compound	functional	equilibrium interfacial distance d_0 [angstrom]
HfO₂(210) (polar orthorhombic hafnia type)/Ir(111) interface	r2SCAN+rVV10	2.01
Ca-terminated orthorhombic perovskite-structured CaSnO₃(010)/Pb(111) interface	r2SCAN+rVV10	2.85